First-principles data

Q: What does r²SCAN give for Mg2Ir3Sb (P-3m1)?
A: The energy of formation is -0.36 eV/atom.

Task: estimate the r²SCAN result for a chemically disordered alloy of Nb3Te0.25Bi0.75 (Pm-3n).
Answer: energy of formation -0.10 eV/atom

Experimentally, FeSO4 (phase not stated) has a formation enthalpy of -928.4 kJ/mol (298 K).
Task: estimate the r2SCAN+U result for FeSO4 (Pnma).
Answer: energy of formation -1.64 eV/atom

Q: What does r2SCAN+rVV10 give for TlPbI2Cl (Cmcm)?
A: The energy of formation is -0.94 eV/atom.

Q: What does r²SCAN give for a chemically disordered alloy of NiSc0.5Al0.5 (Pm-3m)?
A: The energy of formation is -0.55 eV/atom.

Task: estimate the r²SCAN result for TiNbO4 (Cm).
Answer: energy of formation -3.04 eV/atom

Task: estimate the r²SCAN result for a chemically disordered alloy of YCo0.5Ge0.5 (Cmcm).
Answer: energy of formation -0.51 eV/atom

Task: estimate the r²SCAN result for Ba2CuF6 (Cmce).
Answer: energy of formation -3.43 eV/atom